Computed values

AsSeCl (P3m1) by r2SCAN+rVV10 -> mean electron mass 0.32 m_e
C20H36N4O4P2S4 (P-1) by r2SCAN+rVV10 -> mean Bader charge (C) 0.19 e, mean Bader charge (H) 0.08 e, mean Bader charge (P) 3.33 e, mean Bader charge (O) -1.36 e, mean Bader charge (N) -1.46 e, mean Bader charge (S) -0.53 e
terbium tantalate (TbTaO4) (P2/c) by r2SCAN -> bulk over shear modulus 2.11, longitudinal sound speed 5.46 km/s, transverse sound speed 2.94 km/s, mean sound speed 3.28 km/s, Debye temperature 423 K, minimum lattice thermal conductivity 1.2 W/(m K)
copper(II) selenide (CuSe) (Cmcm) by r2SCAN -> states at the Fermi level 0.30 per eV per atom
MgCo4B4 (Cmme) by r2SCAN -> nearest neighbours (B–B) 1.74 Å, nearest neighbours (Co–B) 1.96 Å, nearest neighbours (Mg–B) 2.52 Å
CaMg2Pt (Pnma) by r2SCAN -> electrons per atom (filled shells, Pt 5d) 9.5, band centre from the Fermi level (filled shells, Pt 5d) -3.26 eV
Ba4Sb6O19 (I23) by r2SCAN -> nearest neighbours (Sb–O) 1.97 Å, nearest neighbours (Ba–O) 2.51 Å
Rh2NbSn (I4/mmm) by r2SCAN -> mean interband ε2 from 800 to 2500 nm 28
Li6NIBr2 (C2/m) by r2SCAN shifted to the HSE06 gap -> refractive index at 589 nm (at 19° from c) 1.87, refractive index at 589 nm (along b) 1.91, refractive index at 589 nm (at 15° from a) 1.92
Ca2Co2O5 (P2/c) by r2SCAN+U -> energy of formation -2.1 eV/atom
Ba2Ca2Ga3 (C2/m) by r2SCAN -> elastic constant (C11) 50.4 GPa, elastic constant (C12) 12.7 GPa, elastic constant (C13) 11.2 GPa, elastic constant (C22) 30.8 GPa, elastic constant (C23) 16.9 GPa, elastic constant (C33) 45.4 GPa
Ba12FeSi3S20 (Pm) by r2SCAN+rVV10 -> electron density of states mass 3.5 m_e, effective density of conduction states at 300 K 1.6e+20 per cm³, distance to the next conduction band of its spin 0.96 eV, hole mass 7.5 m_e, hole density of states mass 4.4 m_e, effective density of valence states at 300 K 2.3e+20 per cm³